| Formula | Case | Functional | WBI of the Al–O bond to the leaving group | Intrinsic atomic orbital (IAO) charge on the Al center [e] | IAO partial charge of the leaving oxygen atom [e] | WBI of the newly formed Al–F bond |
|---|---|---|---|---|---|---|
| aqueous HF + H3O⁺ + AlCl2(H2O)-OAl(OH)2(H2O) (Al2O3 cluster model), intermediate of Al-O bond cleavage | 3 further explicit waters, etchant at 1 mol/L, its parts already together, a path on which the metal first binds the new group; at this point: with the bond whole and a new group other than water on the metal | ωB97M-V/SMD//B3LYP-D4 | 0.40 | 1.24 | -0.87 | 0.41 |